Simulation summary

free-standing wurtzite (P6_3mc) AlN(0001) slab with 6 cation layers, 2×2 cell, with 1 × (Cl⁻ added on the positive face and H⁺ added on the negative face) per 33 Å² cell, faces named by its polarization as cut
functional: r²SCAN on r²SCAN+rVV10 geometries
remark: not checked against measurements; the film left that phase as it relaxed, and what it became depends on the search
surface excess energy per unit area relative to the parent crystal and gaseous HCl at 0 K, averaged over both sides: 1.582 J m⁻²
energy relative to bulk wurtzite (P63mc) and isolated HCl at 0 K: 274.2 meV per cation

unsupported (10-10) slab of corundum-type α-Ga2O3 (space group R-3c) containing 3 cation layers, orientation given in the axes of a 5.0 × 5.0 × 13.4 Å cell, both faces clean
functional: LDA on r²SCAN+rVV10 geometries
remark: not checked against measurements; the film left that phase as it relaxed, and what it became depends on the search
surface excess energy per unit area relative to the parent crystal, averaged over both sides: 1.541 J m⁻²
relative energy referenced to the β (C2/m) bulk phase: 1068.6 meV per cation
abs. face-to-face vacuum-level offset: 0.60 eV

a free-standing (011) film of 8 cation layers cut from polar orthorhombic (Pca21) Hf0.5Zr0.5O2, polar axis c, Hf and Zr in alternate planes, at -3% biaxial strain, bare
functional: LDA on r²SCAN+rVV10 geometries
remark: not checked against measurements; includes the effect of the field from its faces' net charge; it may have no barrier to the lower form; only metastable
surface excess energy per unit area, averaged over both sides and referenced to the equally strained crystal: 2.295 J m⁻²
formation energy from unstrained monoclinic (P21/c) bulk: 706.4 meV per cation

(111) slab in vacuum with 5 cation layers cut from bulk rhombohedral HfO2 (space group R3), (hkl) referred to 5.1 × 5.1 × 5.1 Å, 1 HF adsorbed on either face per 44 Å² cell, faces denoted by the polarization sense as cut
functional: r²SCAN+rVV10
remark: not checked against measurements; the film left that phase as it relaxed, and what it became depends on the search
surface excess energy per unit area relative to the parent crystal and gaseous HF at 0 K, averaged over both sides: 0.411 J m⁻²
energy with respect to the bulk monoclinic (P21/c) phase and isolated HF at 0 K: 302.0 meV per cation

free-standing wurtzite (P6_3mc) GaN(0001) slab with 6 cation layers, 2×2 in-plane supercell, A = 35 Å², 2 OH⁻ added to the positive termination and an equal number of H⁺ to the negative one
functional: r²SCAN on r²SCAN+rVV10 geometries
remark: not checked against measurements; unsure, as the film's gap is nearly or fully closed in r2SCAN+rVV10; includes the effect of the field from its faces' net charge
surface excess energy per unit area relative to the parent crystal and gaseous H2O at 0 K, averaged over both sides: 1.050 J m⁻²
energy relative to bulk wurtzite (P63mc) and isolated H2O at 0 K: 191.8 meV per cation
H2O uptake energy of the bare film, normalised to the number of charge pairs placed on its faces (negative if favourable): -4.927 eV

substrate-free ZrO2 film 5 cation layers thick, cut parallel to the (111) plane of the cubic Fm-3m crystal, 2 O replaced by NH on each surface per 45 Å² cell
functional: r²SCAN on r²SCAN+rVV10 geometries
remark: not checked against measurements; the film left that phase as it relaxed, and what it became depends on the search
slab excess energy over the bulk crystal and isolated NH3 and H2O at 0 K, divided by the combined area of both faces: 1.647 J m⁻²
relative energy (references: monoclinic P21/c bulk, free NH3 and free H2O, 0 K): 627.2 meV per cation